Computed values

r2SCAN gives Hf3Rh5 (Pbam) a formation energy of -0.94 eV per atom.

SCAN gives TiGa3 (Pm-3m) a formation energy of -0.39 eV per atom.

SCAN+rVV10 predicts that CoReTi4 (Cmmm, orthorhombic) (remark: doubtful: it includes the strain energy of another functional's geometry) has a formation energy of -0.32 eV per atom.

r2SCAN gives SnInBa2As (P2_1/m, monoclinic) a formation energy of -0.96 eV per atom.

HSE06 predicts that Au2Cs4AsP (Amm2, orthorhombic) has a formation energy of -0.51 eV per atom.

PBEsol gives Al4Au3Co (P-3m1, trigonal) a formation energy of -0.32 eV per atom.

HSE06 gives CuCsSe (P6_3/mmc, hexagonal) a formation energy of -0.81 eV per atom.

r2SCAN gives Ti3HfGe2 (P-3m1, trigonal) a formation energy of -0.54 eV per atom.

SevenNet-l3i5 (machine-learned potential) gives AlNaSiSe4 (I-4, tetragonal) a formation energy of -0.79 eV per atom.

rVV10 gives MoWNbS6 (Cm, monoclinic) a formation energy of -1.01 eV per atom.

r2SCAN+rVV10 gives WZrS4 (P2/m, monoclinic) (remark: doubtful: it includes the strain energy of another functional's geometry) a formation energy of -1.17 eV per atom.

r2SCAN predicts that NiCdRbCsF6 (F-43m, cubic) (moments aligned ferromagnetically) has a formation energy of -2.66 eV per atom.

r2SCAN predicts that Al3GaInY2N7 (Cm, monoclinic) has a formation energy of -1.18 eV per atom.

r2SCAN+D3(BJ) predicts that In2Sb2S3Te3 (P2/m, monoclinic) has a formation energy of -0.37 eV per atom.

PBEsol predicts that Ga2PdPt3Lu2 (P3m1, trigonal) has a formation energy of -1.01 eV per atom.

HSE06 predicts that IrAgNi2Al4 (R-3m) has a formation energy of -0.60 eV per atom.

PET-OMat-S (machine-learned potential) predicts that Pt8Ta (I4/mmm, tetragonal) has a formation energy of -0.43 eV per atom.

HSE06 gives Li2InGaSe2Te2 (P1) a formation energy of -0.84 eV per atom.

SevenNet-l3i5 (machine-learned potential) gives Al2GaScN4 (Cm, monoclinic) a formation energy of -1.21 eV per atom.

HSE06 gives Pd7Rh (Fm-3m, cubic) (remark: doubtful: it includes the strain energy of another functional's geometry) a formation energy of 0.04 eV per atom.

HSE06 predicts that Cu2ThSb2 (P-3m1, trigonal) (remark: doubtful: it includes the strain energy of another functional's geometry) has a formation energy of -0.54 eV per atom.

r2SCAN gives Ni6PtGe (P-6m2, hexagonal) (moments aligned ferromagnetically) (remark: doubtful) a formation energy of -0.12 eV per atom.

HSE06 gives Mg5S4Te (I-4, tetragonal) a formation energy of -1.42 eV per atom.

LDA gives W2S (C2/m) (remark: doubtful: it includes the strain energy of another functional's geometry) a formation energy of -0.18 eV per atom.

PET-OMAD-S (machine-learned potential) predicts that Al2MgP2 (P6_3/mmc, hexagonal) has a formation energy of -0.44 eV per atom.

PET-OMat-S (machine-learned potential) gives WMgSe4 (P2/c, monoclinic) a formation energy of -0.43 eV per atom.

HSE06 gives SnGa4Sb2Se (I-42m, tetragonal) a formation energy of -0.26 eV per atom.

HSE06 gives PbCd2ZnSe4 (P1) a formation energy of -0.64 eV per atom.

r2SCAN-L gives InCuMg2S4 (I-42m, tetragonal) a formation energy of -1.10 eV per atom.

HSE06 gives Ga4ZnPd3Sr2 (P-4m2, tetragonal) a formation energy of -0.69 eV per atom.

LDA predicts that TaCu6Al5 (Cmmm) (remark: doubtful: it includes the strain energy of another functional's geometry) has a formation energy of -0.14 eV per atom.

SevenNet-l3i5+D3(BJ) (machine-learned potential) predicts that C10H8ClN3 (P-1, triclinic) has a formation energy of -0.09 eV per atom.